Simulation summary

ruthenium metal (P6$_3$/mmc, No. 194), substitutional Nb solute on the Ru site at the core of a basal-slip ⟨a⟩ edge dislocation, 1/3⟨11-20⟩(0001) slip system, line direction ξ = ⟨1-100⟩, 1 defect per 9.3 Å of line length; GGA-PBEsol; shortest bond length of Nb at the dislocation core 2.51 Å; Loewdin partial charge of the niobium atom at the dislocation core 0.22 e; distance from the dislocation core center to the most stable site 1.8 Å; Voronoi excess volume of its most favourable core site before segregation 8.9 %